Crystal & Symmetry & Case & Functional & Remark & Result & experimental value \\
\hline
CdHg$_4$SSe$_4$ & I$\bar{4}$m2 & - & HISS & - & computed electronic band gap 0.58 eV & - \\
GaAl$_3$N$_2$As$_2$ & Cm & - & r²SCAN & - & electronic density of states near the Fermi level (within about 0.2 eV) 0.018 states/eV per atom & - \\
NaCl (sodium chloride) & - & biaxial ε$_∥$ = +1.6%, (110) plane & HSE & - & computed electronic band gap 6.41 eV & unstrained NaCl (NaCl structure, Fm-3m): band gap 8.6 eV \\
TiPt$_2$Se$_5$Te & Cm & at p = 1.5 GPa & r2SCAN+D3(BJ) & - & electronic density of states near the Fermi level (within about 0.2 eV) 0.115 states/eV per atom & - \\
Ca$_3$As$_2$P & P$\bar{6}$2m & -0.75% [0001] uniaxial strain & r²SCAN & without LO-TO splitting & top zone-centre optical mode 411 1/cm & - \\
In$_3$AlAs$_4$ & R3m & - & r2SCAN+D4 & - & computed electronic band gap 0.57 eV & - \\
Ga$_3$Al$_5$Sb$_8$ & R3m & - & GGA-PBEsol & - & c$_{13}$ 27.78 GPa; c$_{33}$ 103.8 GPa; c$_{44}$ 26.34 GPa; Poisson's ratio (Hill) 0.263; calculated Vickers hardness (empirical relation) 4.501 GPa; longitudinal sound velocity v$_l$ (polycrystalline) 4.430 km/s & - \\
Ag$_3$BiS$_4$ & I$\bar{4}$2m & - & r2SCAN+D4+SOC & - & formation energy -0.10 eV/atom & - \\